Crystal  Space group  System  Theory  Remark  Result
monoclinic As2Se3  P21/c  interstitial Co  G0W0 from r²SCAN + r²SCAN+rVV10 relaxation energies  a lower state may be missing; less sure for a partly filled d or f shell; a charge may not be stable; not converged with the cell's size; not checked against measurements  transition level above valence band (0/-1) 1.43 eV
amorphous InGaO_x (In/Ga = 1/5)  -  Ga atom (bonded to 4 O; 3.06 Å from the defect) at an O vacancy holding one H (charge -1; as H on metal; the missing O was bonded to 1 In and 2 Ga; nearest metals Ga at 1.7 Å, In at 1.8 Å, Ga at 2.2 Å, Ga at 3.2 Å and Ga at 3.3 Å)  r2SCAN  not checked against measurements; a learned potential made the glass; metals trap two of the electrons, and in HSE06 such forms are almost never as stable as charge +1; without the cell's charged background, about 0.2 eV higher per unit of positive charge; with the core hole its sign may differ  initial-state Ga 1s binding-energy shift (relative to its element's mean in the defect-free film) 0.16 eV; initial-state Ga 1s binding-energy shift (relative to the same atom without the defect) 0.03 eV
wurtzite CaO with 2 Be for Ca in 16 formula units  -  one quasi-random cell, stress-free  LDA  not checked against measurements; the wurtzite cell's phonons weren't tested  energy relative to the rock-salt phase 170.5 meV per formula unit
diamond cubic silicon  -  Ge_Si–Cu_i, net spin 0 μB at charge +1 and 1 μB at charge 0  HSE06  depends on the cell's size; such barriers missed their lab check, and real ones can be far lower  Marcus capture barrier (electron capture at charge +1) 0.21 eV
Ru2Al3  I4/mmm  Na migration by the vacancy mechanism, on Ru's site, paired with a vacancy of Ru  r2SCAN  not checked against measurements; an upper bound; activation energies built on it missed their lab check  migration barrier (within the (001) plane) 3.48 eV; upper bound on the migration barrier (in all three dimensions) 6.79 eV; top of the highest hop in which the guest moves (above the lowest guest-vacancy pair) 1.69 eV
normal-density SiO2 continuous random network generated by bond switching  -  reaction Si-O + HCl → Si-Cl + H-O of one molecule with one Si-O bond, at one 1.62 Å bond picked as typical, with the attacked Si bonded to 4 O, and the leaving O to 2 Si at an angle of 127° to the bond  rev-vdW-DF2 on r²SCAN+rVV10 geometries  barely checked against measurements; the glass is a bond-switching model; probably about 0.2 eV too low, to judge by coupled cluster on molecules; the highest of 2 saddles  transition-state energy (relative to the free gas and the empty glass) 1.94 eV; activation barrier (from the molecule's lowest state beside the bond) 2.20 eV
cubic copper  Fm-3m  decohesion at a (100) layer of rhodium atoms substituting for copper, 3.92 Rh per nm² or 1 per 4 primitive cells of the plane, neutral cell, cut between atomic planes 1.79 Å apart  PBEsol on rescaled r²SCAN geometries  not checked against measurements  change in the rigid work of separation per Rh atom (from the pure crystal's) 0.44 eV; peak traction (in rigid separation, estimated at r2SCAN's peak opening) 27.1 GPa; relative change in the peak traction (from the pure crystal's, estimated at r2SCAN's peak opening) 8.8 %
gaseous W(CO)5(thf)  -  name: pentacarbonyl(tetrahydrofuran)tungsten  r²SCAN-D4//ωB97X-D3(BJ)  not checked against measurements  vertical ionization energy 7.52 eV; adiabatic ionization energy 7.40 eV; vertical electron affinity 0.65 eV; adiabatic electron affinity (the anion is in loosely held pieces) 1.33 eV; anion vertical detachment energy (the anion is in loosely held pieces) 2.54 eV
amorphous In-Ga-Zn-O (In:Ga:Zn = 4:1:1)  -  O atom (bonded to 4 In at 2.12 to 2.28 Å), defect-free, quenched sample 7  LAK on r²SCAN geometries  such values missed their lab check; a learned potential made the glass  quadrupole coupling C_Q of ¹⁷O 1.68 MHz
magnesium and tungsten co-doped GaN, hexagonal BN-like polymorph with planarity enforced, 37.5% and 12.5% of cation sites respectively  -  stress-free, one quasi-random Ga24Mg18W6N48 cell  r2SCAN  not checked against measurements; an electronic state is unsure  energy relative to the wurtzite phase 129.5 meV per formula unit
HfF4 on Hf/N-terminated HfN(100)  -  -  r²SCAN+rVV10//rev-vdW-DF2  the same calculation in rev-vdW-DF2 missed its lab check on binding energies  harmonic free energy of adsorption at 10 Pa (200 °C) -2.65 eV; harmonic free energy of adsorption at 10 Pa (300 °C) -2.38 eV; harmonic free energy of adsorption at 10 Pa (400 °C) -2.12 eV
trigonal divanadium nitride  P-31m  Cr diffusion via vacancies, on V's site, paired with a vacancy of V, rich limits set by the pure elements or spontaneous vacancies, ignoring other compounds  RPBE on r²SCAN geometries  the same calculation in r2SCAN missed its lab check; diffusion in real samples may be far faster  activation energy of diffusion with equilibrium vacancies (V-rich) 4.78 eV; activation energy of diffusion with equilibrium vacancies (N-rich) 3.50 eV
cubic cobalt  Fm-3m  kink in the close-packed A ledge with a square microfacet on the (111) surface plane, unreconstructed, from the vicinal (659) surface with kinks 8.6 Å apart and terraces 8.1 Å wide, mean over the Co atoms with 10 neighbours within 2.94 Å  PBEsol  -  outward displacement from the bulk site (normal to the vicinal surface) 0.04 Å; mean change in its bond lengths from the bulk -0.1 %; centre of its occupied d states (relative to the Fermi level) -2.14 eV; atomic magnetic moment 1.69 μB
the aqueous oxidation of the Ge-Ge bond of GeH(SiH3)2-GeH3 (a cluster model of SiGe) by peracetic acid  -  3 further explicit waters, etchant at 1 mol/L, one-step oxidation  LC-ωPBE-D3(BJ)/SMD//B3LYP-D4  this method missed its lab check  Gibbs energy of the transition state relative to the separated reactants (2 Ge-O bonds form, Ge-Ge breaks, O-O breaks and H transfer, 25 °C) 178.6 kJ/mol
Se-substituted polar orthorhombic HfO2 (Pca2_1) with Se on 1.56% of the anion sites  -  stress-free, Hf32O63Se cell, single domain, axis 1 the long one and 3 along the polarization as counted from fluorite  HSE06  not checked against measurements  piezoelectric constant e33 -1.39 C/m²; piezoelectric constant e31 -1.91 C/m²; piezoelectric constant e32 -1.48 C/m²; piezoelectric constant e15 -0.33 C/m²; piezoelectric constant e24 0.57 C/m²
NH precursor or reactant on an unpassivated monoclinic HfO2(-111) surface  -  coverage 0.76 per nm², intact  r²SCAN+rVV10  -  deformation energy of the surface 0.59 eV; deformation energy of the adsorbate 0.01 eV; interaction energy of the deformed adsorbate and surface -2.98 eV; nonlocal dispersion term of the adsorption energy -0.14 eV; zero-point energy change on adsorption 0.22 eV; highest harmonic wavenumber of the adsorbate 3476 cm-1
4H-SiC(0001), with one OH on each top Si atom  -  recoil ejection of H from the surface, kick along the outward normal to the H atom, which has 1 H-O bond to the surface and is outermost, 0.98 nm² cell at 0 K, one trajectory after a recoil of 6.218 eV  r²SCAN molecular dynamics  -  force pulling the H back (at 1.63 fs) 5.29 eV/Å; force pulling the H back (at 3.71 fs) 5.26 eV/Å; force pulling the H back (at 8.23 fs) 1.05 eV/Å; force pulling the H back (at 16.05 fs) -0.03 eV/Å; force pulling the H back (at 23.72 fs) 0.03 eV/Å; force pulling the H back (at 32.22 fs) 0.02 eV/Å
CuCl2(001)  -  reaction Cu(SCH3)* + Cl* + CH3SH(g) → Cu(SCH3)2* + HCl(g) at a top Cu atom (originally bonded to 4 Cl), 1.67 nm² cell  rev-vdW-DF2//r²SCAN+rVV10  not checked against measurements; a lower magnetic state may exist; its electronic state is in doubt  reaction energy of the ligand's uptake -0.34 eV
the reaction SiBrI* → SiBr* + I* on Mo/Si-terminated tetragonal MoSi2(110)  -  -  RPBE//rev-vdW-DF2  not checked against measurements  reaction energy (each species adsorbed separately) -0.15 eV
As-vacancy defect close to the HfO2-on-GaAs(001) interface (GaAs termination: Ga)  -  1.8 Å into the GaAs from interface 1, the upper cation-terminated (001) face of GaAs against HfO2, at a site bonded to 4 Ga  HISS  one site in one model; a metastable level in HSE06; the same calculation in HSE06 missed its lab check  transition level above valence band of GaAs (+3/+2) 0.54 eV; transition level above valence band of GaAs (+2/+1) 0.05 eV
wurtzite gallium nitride  -  Fe_Ga–Li_Ga, charge +1, spin 3, about Cs symmetry, nucleus: Ga with 4 N at 1.93 to 1.96 Å, 3.2 Å from the atom with the most spin, mean of 2 alike, the higher in isotropic coupling's size of 2 such  HSE06  may be spin-contaminated; the isotropic part lacks core polarization  principal ⁶⁹Ga hyperfine value (smallest in size) 12.4 MHz; principal ⁶⁹Ga hyperfine value (middle in size) 12.7 MHz; principal ⁶⁹Ga hyperfine value (largest in size) 16.9 MHz
Si–Si scission by NH3(aq) in SiH3-SiH3 (Si cluster model)  -  3 further explicit waters, etchant at 1 mol/L, direct path with no adduct  ωB97M-V/SMD//B3LYP-D4  this method missed its lab check; rough, as its top isn't a saddle  gas-phase electronic part of the Gibbs energy barrier at 25 °C 187.2 kJ/mol; continuum solvation part of the Gibbs energy barrier at 25 °C -95.9 kJ/mol; zero-point part of the Gibbs energy barrier at 25 °C 3.1 kJ/mol; thermal enthalpy part of the Gibbs energy barrier at 25 °C 0.5 kJ/mol; entropic (-TΔS) part of the Gibbs energy barrier at 25 °C 43.8 kJ/mol
the aqueous conversion of [Hg(C2H3O2)(OH)(H2O)2] (distorted seesaw, singlet, ligand bound by 1 carboxyl O) to [Hg(C2H3O2)(OH)] (linear, singlet, ligand bound by 1 carboxyl O)  -  balanced by liquid water; ligand, in any protonation state: acetate  PBE0-D3(BJ)/SMD//B3LYP-D4 with no outer waters  not checked against measurements  standard Gibbs energy change at 25 °C -19.0 kJ/mol
the reaction SiH(CH3)3* → SiH(CH3)2* + CH3* on Mo(110) precovered with 2.3 acac per nm²  -  1.75 nm² cell, acac: acetylacetonate  harmonic transition-state theory on RPBE//rev-vdW-DF2  the layer has a lower arrangement that the search missed; only an estimate, as no saddle converged; may be too fast, as any rise to the separated fragments isn't counted; further bonds break past the saddle  log10 of the reaction probability per collision from the gas (300 °C, if the layer doesn't block it) -28.1